First-principles data

monolayer ZrNCl on Pd(100) by r2SCAN+rVV10 with HSE06 band edges (remark: this method failed a lab check: a barrier's change between two contacts, against spectra) => electron barrier height 0.154 eV, hole barrier height 2.73 eV
(100) Ni₇Ir surface [Fm3̄m, no. 225] by r2SCAN meta-GGA => surface energy γ 2.55 J/m^2
amorphous Mg0.6Nb0.4O1.16N0.29 on GaN by r2SCAN meta-GGA (remark: a learned potential made the glass) => ρ (insulator) 3.95 g/cm³, gate dielectric optical permittivity ε_opt 4.14
P63/mmc Mg(10-11) on I4/m Nb5Te4(110) by r2SCAN+rVV10 => work of separation W_sep 1.01 J/m^2, closest atomic contact across the interface 2.92 Å, contact potential -0.0721 eV
Cu(111) on Ta2C(01−12) (anti-CdI2 structure) by r2SCAN+rVV10 => work of separation W_sep 3.44 J/m^2, work of adhesion (capped at twice the metal surface energy) 3.44 J/m^2, equilibrium wetting angle θeq 31.3 degrees, interface spacing 1.80 Å
cubic rubidium calcium fluoride (100) with a cubic ScPt₃ (100) overlayer by r2SCAN+rVV10 (remark: this method failed a lab check: work of separation) => work of separation W_sep 0.927 J/m^2
β-Zr₂N₂S (0001) with a trigonal titanium diselenide (0001) overlayer by r2SCAN+rVV10 (remark: this method failed a lab check: work of separation) => work of separation W_sep 0.635 J/m^2
interface between platinum (111) and B-type pentoxide-type niobium pentoxide (111) by r2SCAN+rVV10 => interface spacing 1.96 Å